Simulation summary

compound & symmetry & case & theory & remark & result \\
\hline
Ga2 La1 Ni1 Ru1 & P4/nmm & neutral Ru-on-Ga antisite defect (5-fold site), 30 atoms/cell & DFT (PBEsol) & - & mean density of states in a window of roughly ±0.4 eV centred on EF 0.754 states/eV per atom \\
As2 B1 Ga2 Sb1 & Imm2 & (100) face, 9.7-Å-thick slab & DFT (PBEsol) & - & ionisation energy 5.06 eV \\
Ag2 Al2 S3 Te1 & C2 & - & DFT-LDA & - & formation energy -0.68 eV/atom \\
Ru2 Te3 & R-3 & - & r2SCAN meta-GGA & - & formation energy -0.16 eV/atom \\
Cr1 Ir1 O8 Sc2 & Cmmm & - & r2SCAN-L & - & mean density of states in a window of roughly ±0.4 eV centred on EF 0.351 states/eV per atom; spin polarization around the Fermi energy 48.18 %; highest spin magnetic moment among all atomic sites 1.517 Bohr magnetons \\
Na3Sr3Sb2Bi & P-62m & - & MS1 & - & mh* (harmonic average over directions) 0.282 m_0 \\
Ir1 O8 W3 & Immm & - & r2SCAN meta-GGA & - & density ρ 10.73 g cm⁻³; average nearest-neighbor distance 1.982 Å; a 5.647 Å; cell length b 6.881 Å; lattice parameter c 6.942 Å; average distance between Ir and its 6 nearest neighbours 2.052 Å \\
wurtzite-derived Mg2SbN3 & - & (100) face, 10.3-Å-thick slab & DFT (PBEsol) & - & ionisation energy 4.95 eV \\
Al1 Pt3 Y2 & P63/mmc & Ge at the Al position, 25% Ge-doped & GAM & - & mean density of states in a window of roughly ±0.4 eV centred on EF 0.525 states/eV per atom \\
Mn2 Ta1 Ti3 & - & (101) slab, ~11 Å thick, indexed on the ordered crystal's axes & DFT-LDA & - & magnetic moment 0.17 Bohr magnetons per atom \\
Y2Pt3PdGe4 & C222 & Ni substituting for Pt (4-fold site), 1 in 9 & r2SCAN meta-GGA & - & a 5.988 Å; cell length b 6.022 Å; lattice parameter c 10.10 Å; average nearest-neighbor distance at the 4-coordinate dopant site 2.379 Å; atomic volume change ΔΩ/Ω0 -1.067 % \\
PdPtGe & P31m & neutral Pd vacancy, 27-atom cell & r2SCAN meta-GGA & - & mean density of states in a window of roughly ±0.4 eV centred on EF 0.239 states/eV per atom \\
Br4 Ca1 Li1 Na1 & Cm & - & r2SCANh & - & computed bandgap energy 5.90 eV \\
As4 Ga3 In3 Sb2 & Pm & Se at the As position (site 4 of 4), substituted fraction x = 1/8 & r2SCAN-L & doubtful & ΔE_sub 0.01 eV \\
Ca1 Pt3 Sc2 & P4/mmm & Y at the Ca position, substituted fraction x = 1/4 & r2SCAN meta-GGA & - & a 3.307 Å; lattice parameter c 10.30 Å; average nearest-neighbor distance at the 14-coordinate dopant site 3.193 Å; atomic volume change ΔΩ/Ω0 0.005 % \\
Hg3 Te4 Zn1 & Amm2 & - & r2SCAN meta-GGA & - & a 4.557 Å; cell length b 9.140 Å; lattice parameter c 12.94 Å \\